Computed values

Within r²SCAN, Ti3N2 (space group P-3m1) is found to have a d ln μ/d ln V of the magnetic moment μ of -1.41 and a bulk modulus of 202 GPa.

MoFeNiRh (space group I$\bar{4}$m2, tetragonal) was studied in r²SCAN, where its B$_0$ equals 236 GPa.